DFT results

According to r2SCAN meta-GGA, the (110) surface of GaAlN2 in I-42d, no. 122 (remark: on (110), nearest to Al and N) has a r2SCAN H2* dissociation barrier of 0.17 eV and an E_TS(H2 dissociation, r²SCAN) of -0.03 eV. According to r2SCAN meta-GGA, the (10-11) surface of Ca2Pd5Au12 in R-3m (remark: on (10−11), next to Pd) has a r2SCAN H2* dissociation barrier of 0.32 eV and an E_TS(H2 dissociation, r²SCAN) of -0.12 eV.